Simulation summary

1. LiCaMg4Cr4Si5O20(AsO4) (C2), neutral O vacancy, O-rich: r2SCAN+U ΔEf 2.82 eV
2. NbGeB (Cmcm, No. 63): r2SCAN D_calc 7.77 g/cm3, cohesive energy (E_coh) 5.94 eV per atom, density of states at the Fermi energy 0.155 per eV per atom
3. CsBa2BiI2 (P-3m1): r2SCAN+rVV10 total magnetic moment per atom 0.00 Bohr magnetons per atom
4. La5Ni2PtGa2Si3BrF (P3m1, No. 156): r2SCAN+rVV10 E_form -1.30 eV per atom
5. Hf7AsO16(101) surface (P1, No. 1): r2SCAN surface energy 1.20 J m⁻²
6. (C16H17ONSe)(C16H17O2N) (P1, No. 1), (11-1) surface: r2SCAN+D4 surface energy 0.12 J m⁻²
7. Li3Zn4SbS8 (P-4, No. 81): HSE06 calculated minimum direct band gap 1.85 eV
8. RbLiO (Pnma, No. 62): HSE06 E_form -1.38 eV per atom
9. Sr7PbO8 (Fm-3m, No. 225): the study of doping limits (r2SCAN, against HSE06's band edges) p-type dopability limit above the valence band edge 1.00 eV, n-type pinning energy below the CBM 1.76 eV
10. BaSe3S4 (P-1, No. 2): r2SCAN+rVV10 total magnetic moment per atom 0.00 Bohr magnetons per atom
11. NbGaSi (Cmcm, No. 63): HSE06 E_form -0.53 eV per atom
12. HgSc2S4 (Fd-3m, No. 227): r2SCAN+rVV10 total magnetic moment per atom 0.00 Bohr magnetons per atom
13. RbKNaBiTe3 (P213): r2SCAN+rVV10 total magnetic moment per atom 0.00 Bohr magnetons per atom
14. NdBeSiBN4(10-11) surface (P31c, No. 159): r2SCAN (remark: may be polar) surface energy 1.91 J m⁻²
15. ZnAl2GeN4(110) surface (I-42m, No. 121): r2SCAN semi-local DFT electron affinity (EA) 2.99 eV, VBM depth below vacuum (semi-local functional) 6.36 eV
16. Rb2Y3BO4N2 (R-3m): r2SCAN E_form -2.49 eV per atom
17. Sr2CaAl2N4 (C2/c): r2SCAN shear modulus μ 65 GPa, Young's modulus of elasticity 164 GPa
18. Ag2HgGeTeS3 (Cm, No. 8): G0W0@r2SCAN (with r2SCAN's spin-orbit coupling added) calculated direct QP gap (G₀W₀+SOC) 0.89 eV, calculated direct QP gap minus fundamental QP gap (G_0W_0, SOC included) 0.06 eV
19. Sm4Re3Al5(001) surface (P2_1, No. 4): r2SCAN surface energy 1.47 J m⁻²
20. Co4Ir5 (Immm, No. 71): r2SCAN total magnetic moment per atom 0.00 Bohr magnetons per atom
21. Mg2Ni3Al2 (I4/mmm), (001) surface, no spin: r2SCAN surface energy 0.81 J m⁻²
22. Ni7Pt25 (R-3m): r2SCAN (remark: the magnetic order is undecided) total magnetic moment per atom 0.40 Bohr magnetons per atom
23. Pt2Sn2GeTe2 (F-43m, No. 216): r2SCAN+rVV10 compression modulus 71 GPa
24. Pt3Ga2Si4(103) surface (I4/mmm, No. 139): r2SCAN E_vac − EF 4.79 eV
25. Sn6Sb4OTe (Cm, No. 8): r2SCAN calculated E_gap 0.00 eV
26. Ti4Nb2CdB10O2 (P-6m2, No. 187): r2SCAN total magnetic moment per atom 0.00 Bohr magnetons per atom
27. barium iron tantalate (Ba2FeTaO6) (Fm-3m, No. 225), ion: H, by: interstitial, directions: 3: r2SCAN+U (on a learned potential's structures, which DFT didn't relax again where its forces were small, with any size correction from that potential's own relaxations) Em (H_i, 3D) 0.65 eV
28. GdCuGe24Si32P5H (P1, No. 1): HSEsol E_form 0.00 eV per atom
29. MoRe2B (Cmcm, No. 63), compare: mixture: RPBE GGA-RPBE atomic volume 12.86 A^3/atom, RPBE formation energy -0.258 eV per atom
30. BaLaGaTiO6 (P21/m): r2SCAN total magnetic moment per atom 0.00 Bohr magnetons per atom
31. tetragonal sodium thioantimonate: HSE06 calculated E_gap 3.10 eV
32. GdRh3 (R-3m), (11-20) surface: r2SCAN surface energy 1.95 J m⁻²